Simulation summary

1. Sr3La4O9 in Cc, (201) surface, ending in La over 2 O and LaO and, on the other side, ending in SrO over Sr: r2SCAN average surface energy 0.94 J m-2, surface LUMO depth below the bulk conduction band minimum 2.00 eV, azimuthally averaged mean surface stress (tensile > 0) 0.9 N/m
2. thenardite-type Ag2SO4: r2SCAN energy above the hull (EAH) 0.0 meV per atom, E_coh 3.85 eV/atom, mass density 5.41 g/cm3; vs experiment: density = 5.45 g/cm³ (orthorhombic)
3. ZrSiO4 in I41/amd, Al on Si's site next to F on O's site: PBE0 pair binding energy (Al_Si (q = 0) + F_O (q = +1) ⇌ (Al_Si–F_O) (q = +1), positive if bound) 0.63 eV, pair binding energy (Al_Si (q = -1) + F_O (q = +1) ⇌ (Al_Si–F_O) (q = 0), positive if bound) 1.04 eV, pair binding energy (Al_Si (q = -1) + F_O (q = 0) ⇌ (Al_Si–F_O) (q = -1), positive if bound) 0.71 eV
4. Y4Ni3Cu in Pmm2, (011) surface, ending in Y over Y, Ni and Ni: r2SCAN workfunction 2.92 eV
5. Ba4CaMg(100) in P4/mmm, Ba2Ca termination above Ba2Mg: r2SCAN workfunction 2.60 eV
6. SrBe2N2 in I4/mcm, Sr interstitial: r2SCAN with HSE06 band edges no. of unpaired electrons for defect charge +2 0.00, no. of unpaired electrons for defect charge +1 1
7. monoclinic ZrO2 in P21/c, Cl on O's site next to a vacancy of O: r2SCAN (remark: Cl_O–v_O(+5) may not be converged) charge-state transition level (+5/+3) referenced to the VBM -0.53 eV
8. CdZn3O4 in Pmn2_1, Zn monovacancy, 4b position, fractional coordinates 0.25, 0.34, 0.5, optimal growth conditions for forming the defect: r2SCAN with HSE06 band edges energy of defect formation with the Fermi level at the gap centre 4.16 eV
9. Li3PrSb2(01-11) in P-3m1, a half layer of Li termination above Li and Sb: r2SCAN outward displacement of the outermost Li atoms relative to the slab centre -0.53 angstrom
10. CaBiO2F(100) in P2_1/m, F termination above CaBi, from the bulk band edges: r2SCAN E_vac − E_VBM 5.94 eV
11. Er3CuSnS7(10-10) in P6_3, S termination above S and Er, from the bulk band edges: r2SCAN (remark: 4f levels left out) conduction band minimum below the vacuum level 3.96 eV
12. Bi12SnO20 in I23, Zr dopant on a Bi site, at the defect's most favorable μ limit: r2SCAN with HSE06 band edges energy of defect formation with the Fermi level at the gap centre 0.96 eV